HSE gives the (001) Rh₂Sn surface [Pnma] (12.0 Å thick) a work function of 4.42 eV.
PET-OMat-S (machine-learned potential) predicts that the (100) MnPdNiGa surface [I-4m2] (5.7 Å thick) has a surface energy of 1.52 J/m2.